At the r²SCAN level, the (102) surface of Gd₃NbO₇ (P1̄) (terminated by O over O and O) shows an outward displacement of the outermost O atoms relative to the slab centre of -0.07 angstrom.
At the HSE06 level, the (111) surface of Cu₂Ti₃O₈ (C2/m) (terminated by O over CuTiO₂, from the bulk band edges) shows a valence band maximum below the vacuum level of 8.11 eV.
At the r2SCAN+rVV10 level, Al₂P₄S₁₃ (P1̄) shows a hull distance of 0.0 meV atom⁻¹, an E_coh of 3.76 eV/atom and a crystallographic density D_x of 2.24 g/cm^3.
According to r²SCAN, the (101) surface of ordered Hf₁.₅Ti₀.₅Sb (Immm) (terminated by a half-occupied layer of Hf over Sb) has a sphere-integrated magnetic moment of the topmost titanium atoms of 1.01 μ_B.
At the r2SCAN+rVV10 with HSE06 band edges level, an O vacancy in C₈H₇KO₂S (P2₁/c) (atomic position 4e: 0.1, 0.06, 0.66) shows a number of unpaired electrons (q = +2) of 0.00, a number of unpaired electrons (q = +1) of 1, a number of unpaired electrons (q = 0) of 0.00 and a number of unpaired electrons (q = -1) of 1.
At the HSE06 level, the (011̄2) surface of K₄CdCl₆ (R3̄c) (terminated by Cl over K, from the bulk band edges) shows a valence band maximum below the vacuum level of 8.37 eV.
At the r²SCAN level, the (010) surface of EuAuIn4 (Cmcm) (ending in 2 In over In) shows a workfunction of 4.13 eV.
According to r2SCAN with HSE06 band edges, the O self-interstitial in Sr₆SnO₈ (Fm3̄m) (at the defect's most favorable μ limit) has a defect formation enthalpy with the Fermi energy at midgap of 1.37 eV.
At the r²SCAN level, the (021) surface of BaRuO₄F (P1̄) (terminated by O over O, O, O and BaRuF, from the bulk band edges) shows a valence band maximum below the vacuum level of 5.71 eV.
According to r²SCAN, the (110) surface of BaSrHfSnO₆ (F4̄3m) (terminated by a half-occupied layer of O over BaSrHfSnO₂, from the bulk band edges) has a valence band maximum below the vacuum level of 6.63 eV.
At the r²SCAN level, a neutral Ca vacancy in CaCo₂Ge₂ (I4/mmm) (Ca-rich chemical potentials) shows a formation energy of 3.42 eV.
According to r²SCAN, the (001) surface of BaS₂O₇ (P1̄) (terminated by a half-occupied layer of Ba over 3 O, from the bulk band edges) has a valence band maximum below the vacuum level of 6.58 eV.
According to r²SCAN, the (001) surface of Gd₂IrO₆ (P2₁2₁2₁) (terminated by O over O, O and Ir, from the bulk band edges) has an E_vac − E_CBM of 5.64 eV.
According to r²SCAN, the (001) surface of Ce₃B₂N₄ (Immm) (terminated by Ce over 2 N) has a workfunction of 2.19 eV.
According to DD-RSH-CAM, O vacancy in anti-CdCl2-type Cs2O (R-3m) (remark: further charges may be stable) has a (+/2+) CTL above the VBM of 2.00 eV, a (+/2+) CTL below the CBM of 1.43 eV, a (0/+) CTL above the VBM of 2.96 eV and a (0/+) CTL below the CBM of 0.48 eV.
At the r²SCAN level, a random alloy of Al₀.₆₃₃Sc₀.₃₆₇N (P6₃mc) shows an average Al–N nearest-neighbor distance of 1.91 angstrom and an average Sc–N nearest-neighbor distance of 2.08 angstrom.
At the r²SCAN level, the (010) surface of LaP₂ (Cc) (terminated by La₂P over 2 P, from the bulk band edges) shows a valence band maximum below the vacuum level of 3.31 eV.
At the r2SCAN+rVV10 with HSE06 band edges level, F vacancy in AsSF (P21/m) (remark: further charges may be stable) shows a ZPL of the conduction-band-to-defect transition (initial charge state +1) of 2.22 eV, a relaxation energy for electron capture in charge state +1 of 1.04 eV, a mean phonon energy ħω for electron capture at q = +1 of 17 meV, a lower-bound estimate of the Huang–Rhys parameter S for electron trapping in charge state +1 of 61.7, a classical barrier height E_b for radiationless electron capture at defect charge +1 of 0.34 eV and a free-to-bound emission peak (radiative electron capture, initial q = +1) of 1.18 eV.
At the HSE06 level, the (111̄) surface of Cu₂GaAlSe₂S₂ (C2) (terminated by Cu over Se, from the bulk band edges) shows a valence band maximum below the vacuum level of 5.70 eV.
At the r2SCAN+rVV10 with HSE06 band edges level, O at the As position in K₄ZnAs₂ (R3̄m) (at the defect's most favorable μ limit) (remark: further charges may be stable) shows a formation energy (charge +1, Fermi level at VBM) of -0.25 eV and a formation energy (charge -1, Fermi level at VBM) of 2.98 eV.
At the HSE06 level, the (110) surface of Ag₂ZnI₄ (Pmn2₁) (terminated by I over AgI, from the bulk band edges) shows an E_vac − E_CBM of 3.37 eV.
At the r²SCAN level, a neutral W vacancy in D019 WIr3 (P63/mmc) (W-rich) shows a defect formation energy without geometry optimisation of 2.39 eV and a ΔM_tot of 0.0 μ_B.
At the r²SCAN level, Ga on Zr's site next to Y on Zr's site in monoclinic ZrO2 (P21/c) (remark: the host may rearrange around Ga_Zr–Y_Zr(0)) shows a metastable (-/0) CTL above the VBM of 0.75 eV.
According to r2SCAN+rVV10 with HSE06 band edges, a Se-on-Sb antisite defect in SbAs₃Se₆ (P2₁/m) (at the defect's most favorable μ limit) has a formation energy (charge +1, Fermi level at VBM) of 0.49 eV and a formation energy (charge -1, Fermi level at VBM) of 0.88 eV.
According to r2SCAN+rVV10 with HSE06 band edges, Co at the Zr position in ZrOTe (P4/nmm) has a number of unpaired electrons (q = 0) of 3, a number of unpaired electrons (q = -1) of 4, a number of unpaired electrons (q = -2) of 3 and a number of unpaired electrons (q = -3) of 2.
According to r2SCAN+rVV10 with HSE06 band edges, Li at the Hg position in Mg₂HgZnSe₄ (I4̄2m) (remark: further charges may be stable) has a (-/0) CTL above the VBM of 0.40 eV and a (-/0) CTL below the CBM of 1.73 eV.
According to r²SCAN, a random alloy of AgGa₀.₁Al₀.₉O₂ (R3̄m) has an E_form of -2.10 eV/atom.
At the r2SCAN with HSE06 band edges level, a H interstitial in columbite-type ZnV₂O₆ shows a no-phonon line energy for hole trapping by the defect in charge state 0 of 2.63 eV, an E_rel (h⁺ capture at q = 0) of 0.73 eV, an average phonon energy for hole capture in charge state 0 of 81 meV, a lower limit of the Huang-Rhys parameter for hole capture at q = 0 of 9.1, a classical barrier height E_b for nonradiative h⁺ capture at q = 0 of 1.23 eV and an emission peak energy for radiative hole capture in charge state 0 of 1.90 eV.
At the r2SCAN with HSE06 band edges level, a H interstitial in wurtzite InN (P6₃mc) shows a (0/+) CTL above the VBM of 0.67 eV and a (0/+) CTL below the CBM of 0.00 eV.
At the r2SCAN with HSE06 band edges level, Al at the Mg position in Mg₅ZnO₆ (C2/m) (2a position (0, 0, 0), optimal growth conditions for forming this defect) shows a defect formation enthalpy with the Fermi energy at midgap of 0.24 eV.
According to HSE06, the (110) surface of CaPd₃Ti₄O₁₂ (Im3̄) (terminated by 2 O over O, from the bulk band edges) has a valence band maximum below the vacuum level of 6.81 eV.
According to r2SCAN+rVV10 on a learned potential's paths, Cd migration by the vacancy mechanism in Cd4Te3Se (P-43m) (charge: 2, path: the easiest) has a migration energy barrier of 0.86 eV.